Simulation summary

bare (-111) surface of monoclinic HfO2, reaction BCl3 → BCl2* + Cl* (dissociative adsorption), cell area 1.31 nm² | r2SCAN+rVV10 | product bond length r(B–O) for the newly formed bond: 1.32 Å | product bond length r(Cl–Hf) for the newly formed bond: 2.44 Å